{"compound": "rocksalt TlBr", "space_group": "Fm-3m", "method": "derived from HSE06, and from the study of doping limits (r2SCAN, against HSE06's band edges)", "energy span from the hole-doping limit to the electron-doping limit [eV]": 2.72}
{"compound": "Zn₂GaSe₃Br", "space_group": "P1", "method": "derived from HSE06, and from the study of doping limits (r2SCAN+rVV10, against HSE06's band edges)", "energy span from the hole-doping limit to the electron-doping limit [eV]": 0.88}
{"compound": "Zn₂GaSe₃I", "space_group": "P1", "method": "derived from HSE06, and from the study of doping limits (r2SCAN+rVV10, against HSE06's band edges)", "energy span from the hole-doping limit to the electron-doping limit [eV]": 0.91}
{"compound": "chalcopyrite LiInTe2", "space_group": "I-42d", "method": "derived from HSE06, and from the study of doping limits (r2SCAN+rVV10, against HSE06's band edges)", "energy span from the hole-doping limit to the electron-doping limit [eV]": 1.48}